Calculated properties

## ordered Ga$_{0.25}$Al$_{0.75}$As$_{0.25}$Sb$_{0.75}$ [R3m, no. 160]
r2SCAN results
calculated widest band gap in the vicinity of the Fermi level: 0.581 eV
calculated energy gap between occupied and unoccupied states: 0.581 eV

## Ge3Si2 [Cm]
PW91 results
calculated widest band gap in the vicinity of the Fermi level: 0.431 eV
calculated energy gap between occupied and unoccupied states: 0.431 eV
experimental value: Si0.4Ge0.6 (alloy, amorphous): optical gap = 1.41 eV (film, hydrogenated alloy)

## Ca$_{4}$P$_{2}$O [Fmmm, no. 69], at a (110) biaxial strain of +1.5%, indices referred to the ordered structure's axes
LDA results
calculated widest band gap in the vicinity of the Fermi level: 1.118 eV
calculated energy gap between occupied and unoccupied states: 1.118 eV

## ordered W$_{0.5}$Mo$_{0.5}$Te$_{2}$ [P$\bar{6}$m2, no. 187], point defect Bi$_{\mathrm{Te}}$ (next to 3 W), 1-in-16 replacement
LDA results
calculated widest band gap in the vicinity of the Fermi level: 0.538 eV
calculated energy gap between occupied and unoccupied states: 0.000 eV

## ordered AsSbSe$_{1.5}$Te$_{1.5}$ [Cm, no. 8]
PBE0@PBE results
calculated widest band gap in the vicinity of the Fermi level: 0.823 eV
calculated energy gap between occupied and unoccupied states: 0.823 eV

## Mg3Zn2HgO6 [C2]
HSE06 results
calculated widest band gap in the vicinity of the Fermi level: 2.488 eV
calculated energy gap between occupied and unoccupied states: 2.488 eV

## WS$_{2}$, point defect V$_{\mathrm{W}}^{0}$ in a sheet, supercell size: 36 atoms
GFN1-xTB (tight binding) results
calculated widest band gap in the vicinity of the Fermi level: 0.791 eV
calculated energy gap between occupied and unoccupied states: 0.698 eV

## LiAgF2 [P3m1], Pb substituting for Ag, 1 in 9
LDA results
calculated widest band gap in the vicinity of the Fermi level: 1.783 eV
calculated energy gap between occupied and unoccupied states: 0.000 eV

## ordered Cs$_{0.25}$K$_{0.75}$Br [Im$\bar{3}$m, no. 229], point defect Te$_{\mathrm{Br}}$, 1-in-16 replacement
HSE06@PBE results
calculated widest band gap in the vicinity of the Fermi level: 2.607 eV
calculated energy gap between occupied and unoccupied states: 1.178 eV
total spin moment per cell: 1 μB
maximum site-projected spin moment: 0.335 μB

## ordered Ge$_{1.5}$Si$_{1.5}$N$_{4}$ [R3, no. 146]
PBE0@PBE results
calculated widest band gap in the vicinity of the Fermi level: 5.365 eV
calculated energy gap between occupied and unoccupied states: 5.365 eV

## willemite-II Si3N4 [I-43d], C substituting for N, 1 in 16
HSE06@PBE results
calculated widest band gap in the vicinity of the Fermi level: 2.427 eV
calculated energy gap between occupied and unoccupied states: 2.242 eV
total spin moment per cell: 1 μB
maximum site-projected spin moment: 0.220 μB
experimental value: undoped Si3N4 (amorphous): band gap = 5.0 eV (stoichiometric)

## Cd$_{18}$TeSe$_{17}$ [R3m, no. 160]
r2SCAN results
calculated widest band gap in the vicinity of the Fermi level: 1.072 eV
calculated energy gap between occupied and unoccupied states: 1.072 eV

## HfSnO$_{4}$ [Pmn2$_{1}$, no. 31], point defect V$_{\mathrm{O}}^{0}$ (next to 2 Hf and 1 Sn), supercell size: 24 atoms
HSE06@PBE results
calculated widest band gap in the vicinity of the Fermi level: 2.461 eV
calculated energy gap between occupied and unoccupied states: 2.461 eV

## ordered In$_{0.25}$Ga$_{0.25}$Al$_{0.5}$P [P3m1, no. 156]
PBEsol results
calculated widest band gap in the vicinity of the Fermi level: 1.067 eV
calculated energy gap between occupied and unoccupied states: 1.067 eV

## PbSiO$_{3}$ [Pm$\bar{3}$m, no. 221]
optB88-vdW results
calculated widest band gap in the vicinity of the Fermi level: 1.426 eV
calculated energy gap between occupied and unoccupied states: 1.426 eV

## α-LiH2N [I-4], neutral H interstitial, 64-atom cell
PBEsol results
calculated widest band gap in the vicinity of the Fermi level: 2.876 eV
calculated energy gap between occupied and unoccupied states: 0.000 eV